* (100)-oriented aluminum with 18.9 × 10¹⁴ chlorine atoms/cm² added to its bare surface, recoil ejection of AlCl2 from the surface, kick along the outward normal to the group AlCl2 as a whole, which has 2 Al-Cl bonds to the surface and whose Al lies 1.30 Å below the highest atom, 1.27 nm² cell at 0 K, one trajectory after a recoil of 2.353 eV, the departing fragment being the kicked atoms with any ligands that hung on them, less any that have broken away: r²SCAN molecular dynamics (remark: may be off, as the trajectory didn't conserve energy well) normal kinetic energy of the departing fragment at 845.45 fs 0.08 eV, normal kinetic energy of the departing fragment at 977.91 fs 0.05 eV
* a-InGaZnO4 with OH (reconstructed), OH → Cl at 3.4 nm⁻², recoil ejection of Zn from the surface, kick along the outward normal to the Zn atom, which has 3 Zn-O and 1 Zn-Cl bonds to the surface and lies 1.79 Å below the highest atom, 1.16 nm² cell at 0 K, one trajectory after a recoil of 14.59 eV, the departing fragment being the kicked atoms with any ligands that hung on them, less any that have broken away: r²SCAN molecular dynamics (remark: a learned potential made the glass) normal kinetic energy of the departing fragment at 8.22 fs 13.78 eV, normal kinetic energy of the departing fragment at 16.91 fs 12.13 eV, normal kinetic energy of the departing fragment at 24.41 fs 10.93 eV, normal kinetic energy of the departing fragment at 33.41 fs 9.69 eV, normal kinetic energy of the departing fragment at 43.91 fs 8.06 eV, normal kinetic energy of the departing fragment at 54.41 fs 6.40 eV
* (110)-oriented tungsten with 4.7 × 10¹⁴ oxygen atoms/cm² added to its bare surface, recoil ejection of WO from the surface, kick along the outward normal to the group WO as a whole with ligands that it shared with its neighbours, which has 10 W-W, 1 W-O and 2 O-W bonds to the surface and whose W lies 1.15 Å below the highest atom, 0.85 nm² cell at 0 K, one trajectory after a recoil of 16.07 eV, the departing fragment being the kicked atoms with any ligands that hung on them, less any that have broken away: r²SCAN molecular dynamics normal kinetic energy of the departing fragment at 14.51 fs 13.73 eV, normal kinetic energy of the departing fragment at 29.15 fs 11.30 eV, normal kinetic energy of the departing fragment at 44.85 fs 9.62 eV, normal kinetic energy of the departing fragment at 62.08 fs 7.29 eV, normal kinetic energy of the departing fragment at 80.08 fs 5.81 eV, normal kinetic energy of the departing fragment at 104.08 fs 3.94 eV
* monolayer of MoS2, then modified (S replaced by 2 O: 2.9 per nm²), recoil ejection of SO from the surface, kick along the outward normal to the group SO as a whole, which has 2 S-O bonds to the surface and whose S lies 0.87 Å below the highest atom, 1.40 nm² cell at 0 K, one trajectory after a recoil of 2.449 eV, the departing fragment being the kicked atoms with any ligands that hung on them, less any that have broken away: r²SCAN molecular dynamics (remark: may be off, as the trajectory didn't conserve energy well) normal kinetic energy of the departing fragment at 469.8 fs 0.15 eV, normal kinetic energy of the departing fragment at 556.8 fs 0.07 eV
* reconstructed bare m-HfO2 (001), with O swapped for 2 Br at 2.8 nm⁻², recoil ejection of HfBr from the surface, kick along the outward normal to the group HfBr as a whole, which has 3 Hf-O and 1 Hf-Br bonds to the surface and whose Hf lies 2.47 Å below the highest atom, 1.06 nm² cell at 0 K, one trajectory after a recoil of 15.04 eV, the departing fragment being the kicked atoms with any ligands that hung on them, less any that have broken away: r²SCAN molecular dynamics (remark: may be off, as the trajectory didn't conserve energy well) normal kinetic energy of the departing fragment at 16.01 fs 13.37 eV, normal kinetic energy of the departing fragment at 32.74 fs 10.15 eV, normal kinetic energy of the departing fragment at 53.48 fs 6.91 eV, normal kinetic energy of the departing fragment at 76.13 fs 4.66 eV, normal kinetic energy of the departing fragment at 106.55 fs 2.83 eV, normal kinetic energy of the departing fragment at 145.48 fs 2.07 eV
* hydroxylated α-Al2O3(0001), with 15.3 bridging OH per nm², then modified (OH replaced by Cl: 15.3 per nm²), recoil ejection of Al2Cl5 from the surface, kick along the outward normal to the group Al2Cl5 as a whole, which has 2 Al-Cl bonds to the surface and whose Al lies 1.71 Å below the highest atom, 1.37 nm² cell at 0 K, one trajectory after a recoil of 3.395 eV, the departing fragment being the kicked atoms with any ligands that hung on them, less any that have broken away: r²SCAN molecular dynamics normal kinetic energy of the departing fragment at 32.04 fs 3.00 eV, normal kinetic energy of the departing fragment at 65.04 fs 2.60 eV, normal kinetic energy of the departing fragment at 98.04 fs 2.28 eV, normal kinetic energy of the departing fragment at 137.04 fs 2.03 eV, normal kinetic energy of the departing fragment at 176.04 fs 1.76 eV, normal kinetic energy of the departing fragment at 218.04 fs 1.48 eV